First-principles data

According to PBEsol on r2SCAN+rVV10 geometries, a slab model of the orthorhombic Pca21 Hf₀.₅Zr₀.₅O₂ (100) surface (free-standing, 6 cation layers) (polar axis c, Hf and Zr in alternate planes, 1×2 cell, bare, doped with 1 Y for Hf and 1 interstitial H per 51 Å² cell, dopants in the middle layers) (remark: not checked against measurements; the doped film is only metastable) has an incorporation energy of Y from bixbyite Y₂O₃ and H₂O, with monoclinic HfO₂ as by-product of 0.193 eV per Y.
At the one-shot HSE06 on r2SCAN+rVV10 orbitals and geometries level, an m-ZrO₂ (1̄11) slab in vacuum (P21/c, 6 cation layers) (each face with 2 H₂O taken up, 2 Y-for-Zr substitution plus 1 O vacancy per 44 Å² cell, dopants at the surface) (remark: not checked against measurements) shows a dopant solution energy (bixbyite Y₂O₃ consumed, monoclinic ZrO₂ formed) of -0.171 eV per Y.
At the LDA on r2SCAN+rVV10 geometries level, an m-HfO₂ (111) slab in vacuum (P21/c, 6 cation layers) (clean surfaces, 2 Y substituting for Hf and 1 O vacancy per 49 Å² cell, dopants in the surface cation layer) (remark: not checked against measurements) shows a dopant solution energy (bixbyite Y₂O₃ consumed, monoclinic HfO₂ formed) of -0.257 eV per Y and a change in vacuum-level discontinuity on dopant incorporation (surface near the dopants minus remote surface) of -0.32 eV.